DFT results

PdP3 (space group #204)
functional: DFT-r2SCAN
shear elastic modulus: 59 GPa
Young's modulus (Y): 151 GPa